Simulation summary

At the HSE06 on r2SCAN geometries level, a Zn atom (bonded to 4 O; 2.47 Å from the defect) at interstitial H (charge +1; as a hydroxyl; nearest metals Zn at 2.5 Å, Ga at 2.6 Å, Zn at 2.6 Å, In at 2.6 Å and In at 2.8 Å) in amorphous InGaZnO₄ with a low mass density of 4.75 g cm⁻³ (remark: such values missed their lab check; a learned potential made the glass) shows a ⁶⁷Zn quadrupole coupling constant (C_Q) of 26.8 MHz.

According to LAK on r2SCAN geometries, a Zn atom (bonded to 4 O; 3.36 Å from the defect) at an O vacancy holding one H (charge +1; as H on metal; the missing O was bonded to 3 In; nearest metals In at 2.1 Å, In at 2.2 Å, In at 2.6 Å, Zn at 3.3 Å and Zn at 3.5 Å) in amorphous In-Ga-Zn oxide (In:Ga:Zn = 3:1:2) (remark: such values missed their lab check; a learned potential made the glass) has a ⁶⁷Zn quadrupole coupling constant (C_Q) of 25.4 MHz.

According to r2SCAN, a Zn atom (bonded to 4 O at 1.89 to 2.00 Å) in amorphous InGaZnO_x (In/Ga/Zn molar ratio 4/2/3) (pristine structure from quench run 4) (remark: such values missed their lab check; a learned potential made the glass) has a ⁶⁷Zn quadrupole coupling constant (C_Q) of 36.4 MHz and a quadrupolar asymmetry of 0.26.

According to HSE06 on r2SCAN geometries, a Zn atom (bonded to 4 O; 2.55 Å from the defect) at interstitial H (charge -1; as a hydroxyl; nearest metals In at 2.5 Å, Zn at 2.6 Å, Ga at 2.6 Å, In at 2.6 Å and In at 3.0 Å) in amorphous InGaZnO_x (In/Ga/Zn molar ratio 2/1/1) (remark: such values missed their lab check; a learned potential made the glass; it may ionize in a larger cell; metals trap two of the electrons, and in HSE06 such forms are almost never as stable as charge +1; includes a lasting rearrangement of the glass) has a ⁶⁷Zn quadrupole coupling constant (C_Q) of -12.4 MHz.

According to LAK on r2SCAN geometries, a Zn atom (bonded to 5 O; 3.89 Å from the defect) at interstitial H (charge -1; as H on metal; nearest metals Zn at 1.6 Å, Zn at 1.8 Å, In at 2.9 Å, Zn at 3.0 Å and In at 3.3 Å) in amorphous InGaZnO_x (In/Ga/Zn molar ratio 1/1/4) (remark: such values missed their lab check; a learned potential made the glass; usually not the lowest form at this charge) has a ⁶⁷Zn quadrupole coupling constant (C_Q) of -17.7 MHz.

At the LAK on r2SCAN geometries level, a Zn atom (bonded to 3 O and 1 H; to 4 O without the defect; 2.01 Å from the defect) at an O vacancy holding one H (charge +1; as H on metal; the missing O was bonded to 1 In, 1 Ga and 2 Zn; nearest metals Ga at 1.8 Å, Zn at 2.0 Å, Zn at 2.4 Å, In at 2.6 Å and Zn at 3.5 Å) in amorphous InGaZnO_x (In/Ga/Zn molar ratio 2/1/3) (remark: such values missed their lab check; a learned potential made the glass) shows a ⁶⁷Zn quadrupole coupling constant (C_Q) of 29.3 MHz.

According to r2SCAN, a Zn atom (bonded to 4 O; 3.40 Å from the defect) at an O vacancy holding two H (charge +2; as one H on metal and a hydroxyl; the missing O was bonded to 1 Ga and 3 Zn; nearest metals Ga at 1.9 Å, Zn at 1.9 Å, Zn at 2.1 Å, Zn at 2.8 Å and Zn at 3.3 Å) in amorphous Ga-Zn mixed oxide with a molar Ga-to-Zn ratio of 1:2 (remark: such values missed their lab check; a learned potential made the glass) has a ⁶⁷Zn quadrupole coupling constant (C_Q) of -14.0 MHz and a quadrupolar asymmetry of 0.87.

At the LAK on r2SCAN geometries level, a Zn atom (bonded to 5 O; 3.40 Å from the defect) at interstitial H (charge -1; as H on metal; nearest metals Zn at 1.6 Å, Zn at 1.7 Å, Ga at 2.3 Å, Zn at 2.9 Å and Zn at 3.0 Å) in amorphous InGaZnO_x (In/Ga/Zn molar ratio 1/3/6) (remark: such values missed their lab check; a learned potential made the glass; usually not the lowest form at this charge) shows a ⁶⁷Zn quadrupole coupling constant (C_Q) of 8.3 MHz.